DFT results

WFe4 in I4/m was studied in r2SCAN+rVV10 (remark: doubtful), where its atomic volume equals 11.1 Å³/atom.